{"compound": "Ru substituting for W at the coincidence interface of tetragonal WSi2(110) with Ta-terminated WC-type TaN(0001)", "system": "one solute atom per 0.71 nm², matched at 4:9 surface cells, rotated by 0.2°, TaN strained by 3.1% and 2.3%", "method": "r²SCAN", "remark": "not checked against measurements; an idealized interface, with no sites tried inside the TaN; the host has moments that may be an artifact; the conductor would break within itself first", "surface segregation energy of a substitutional solute from bulk WSi2 onto the WSi2 fracture surface (< 0 when bound) [eV]": -2.24}
{"compound": "Al substituting for Si at the coincidence interface of tetragonal WSi2(110) with Ti-terminated TiN(111)", "system": "one solute atom per 0.71 nm², matched at 4:9 surface cells, rotated by 0.2°, TiN strained by 1.2% and 0.4%", "method": "r²SCAN", "remark": "not checked against measurements; an idealized interface, with no sites tried inside the TiN; the conductor would break within itself first", "surface segregation energy of a substitutional solute from bulk WSi2 onto the WSi2 fracture surface (< 0 when bound) [eV]": -0.10}